HSE run on H interstitial close to the Si(110)/SiO2 interface, 0.1 Å deep in the Si from interface 2, bonds to 2 Si at charge +1 vs. 1 Si at charge -1 (remark: one site in one model) finished: total spin magnetic moment (q = 0) = 1 μB, shortest bond length of the H atom, to Si, charge state 0 = 1.498 angstrom, IAO charge on the hydrogen atom (q = 0) = -0.14 e, highest Hirshfeld atomic spin density, on Si, q = 0 = 0.38 μB
r²SCAN+rVV10 run on pristine rhodium (111) substrate, surface Rh atom (bonded to 9 Rh, and to O of the adsorbate; 0.1 Å above the adsorbate-free surface's top heavy atom) beside intact adsorbed H2O2, coverage 1.01 × 10¹⁴ cm⁻² (remark: at best metastable, as a reacted form is lower) finished: length of the shortest rhodium–rhodium bond = 2.68 angstrom, largest bonded Rh–Rh distance = 2.70 angstrom, length of the Rh-O bond to the adsorbed species = 2.19 angstrom
HSE run on monoclinic HZO (space group Pc), interstitial H atom (H_i), polar orthorhombic phase, Hf and Zr in alternate (001) planes, charge 0, spin 1/2, about C1 symmetry, nucleus: Zr with 7 O at 2.03 to 2.29 Å, 3.55 Å from the atom with the most spin (remark: hardly checked against measurements for such a metal; this charge is never the stable one; much of the isotropic part may be the PAW potential's error; the isotropic part is numerically unsure by about 3 MHz; the orbital term is left out, and may be large; the isotropic part lacks core polarization) finished: ⁹¹Zr principal hyperfine coupling constant of smallest magnitude = -9.26 MHz, ⁹¹Zr principal hyperfine coupling constant of intermediate magnitude = -10.3 MHz, largest-magnitude principal value of the ⁹¹Zr hyperfine tensor = -11.9 MHz
rev-vdW-DF2 run on AlN(0001) with NH2 and NH3 coadsorbed in a 3:1 ratio and occupying all top-layer Al sites, band of the wag of NH2 bonded to Al (mixed with the rock of NH2 bonded to Al; the 2nd highest in wavenumber of 3 such; 2 modes per cell), cell area 1.0 nm² (remark: the slab has an unscreened polarization field) finished: intensity-weighted band center in the harmonic approximation = 699 cm⁻¹
PBE0-D3(BJ) run on gas-phase reaction Al(hmds)3 → Al(hmds)2 + hmds, hmds: bis(trimethylsilyl)amido (remark: not checked against measurements) finished: ΔH_diss(298 K) of the bond = 458.6 kJ/mol, reaction entropy change at 298 K, 1 bar = 286 J/(mol K)
r²SCAN+rVV10 run on Bi cluster with 5 atoms on Ti(0001), lowest-lying isomer found, unreacted with the support (remark: this method missed its lab check; the slab's magnetism may be an artefact) finished: per-atom dissociation energy of the supported cluster into isolated adatoms = 0.00 eV, energy required to detach a single atom from the cluster onto the bare surface as an isolated adatom = -0.10 eV, E_b/n relative to isolated gas-phase atoms (positive = bound) = 4.08 eV
transition-state theory on HSE06-D3(BJ)//r²SCAN+rVV10 run on amorphous Si3N4 with 4.3×10¹⁴ cm⁻² NH2 and 4.3×10¹⁴ cm⁻² NH, reaction N-H* + SiMe3(NEt2) → N-SiMe3* + HNEt2 (SiMe3(NEt2) = (diethylamino)trimethylsilane), A = 1.16 nm², P = 10 Pa (remark: not checked against measurements; its edge-sharing tetrahedra may be unusually reactive; one patch of a glass that a learned potential made; the slab has a lower form) finished: Arrhenius-form activation energy for release of the gaseous product from the surface at 250 °C = 0.53 eV, log10[k_des(product) (s⁻¹)] at 250 °C = 12.0
ωB97M-V/C-PCM//B3LYP-D4 run on the aqueous cleavage of the Si-Si bond of Si(OH)-Si under the dimer of a nine-atom cage cut from Si(100) and capped with H (a cluster model of silicon) by F⁻, 3 further explicit waters, etchant at 1 mol/L, associative path (remark: this method missed its lab check) finished: free energy of the product complex with respect to the isolated reactants at 25 °C = -58.5 kJ/mol
a mean-field microkinetic model on r²SCAN+rVV10//rev-vdW-DF2 (worse than guessing on published processes) run on thermal ALD of Mo on Mo(110) from Mo((CH3)3CN)2Cl2, then HCHO, doses: 10 Pa for 2 s then 100 Pa for 10 s, with 5 s purges (remark: this model missed its lab check; the model has no sink for the precursor's carbon, so any that stays limits growth; saturation is unsure, as dense layers rebuild the surface; no growth of Mo, with solid C favoured; that may be false, as this functional puts deposition too far uphill) finished: net growth per cycle (GPC) of Mo at 100 °C = 0.00 atoms/nm²
r²SCAN run on zinc-blende SiGe (space group F-43m), Sb–vacancy complex (SbSi–VGe), atomically ordered alloy, net magnetization 1 μB/cell (q = 0), 0 μB/cell (q = -1) (remark: the same atoms are lower as another defect; may be a broken-symmetry spin state; it has rearranged away from the named sites; a lower electronic state was found; one vibration describes it poorly; such values missed their lab check) finished: effective phonon frequency ħΩ for charge state 0 in the 0/-1 configuration coordinate diagram = 9 meV, Huang–Rhys factor in charge state -1, starting from the geometry of charge state 0 = 2.3, effective phonon frequency ħΩ for charge state -1 in the 0/-1 configuration coordinate diagram = 11 meV
r²SCAN+rVV10 run on atomic Cl adsorbed on α-cristobalite SiO2(101) with 4.9 NH2 per nm², coverage of 0.61 × 10¹⁴ cm⁻² (remark: not checked against measurements; the surface is metastable, as it has a lower form) finished: adsorbate binding energy E_b (more negative = stronger binding) = -0.95 eV, adsorption energy referenced to half a gas-phase Cl2 molecule = 0.36 eV
r²SCAN+rVV10 run on hydroxylated α-Al2O3(0001), with 15.3 bridging OH per nm², band of the bend of OH bonded to two Al (mixed with the bend of OH bonded to two Al and Hf; the 2nd highest in wavenumber of 3 such; one mode per cell) at the reacting site after the step O-H* + Hf(OMe)4 → O-Hf(OMe)3* + MeOH, 1.4 nm² cell (remark: the product may have lower forms) finished: fraction of the band's vibrational character from the assigned motion = 79 %